Simulation summary

harmonic transition-state theory on RPBE//rev-vdW-DF2 predicts that the decomposition of surface-bound CH3CH(CH3)OH to surface-bound CH3C(CH3)OH and H on Mo(110) with 1.7 coadsorbed C6H6 per nm² (supercell area of 1.75 nm²) (remark: any barrier to entering the layer is left out; may be too fast, as any rise to the separated fragments isn't counted) has a common logarithm of the reaction probability per surface collision from the gas phase at 300 °C, layer blocking not included of -15.0.